| crystal | theory | remark | result |
|---|---|---|---|
| Pb2ZrTiO6(110) [perovskite (100)]/As2Se3(010) | r2SCAN+rVV10 with HSE06 band edges | this method missed its lab check | band offset CBM(Pb2ZrTiO6) − CBM(As2Se3) 1.22 eV |
| BiCuS2(100)/Bi2Ti4O11(100) | r2SCAN+rVV10 with HSE06 band edges | this method missed its lab check | band offset CBM(BiCuS2) − CBM(Bi2Ti4O11) -0.19 eV |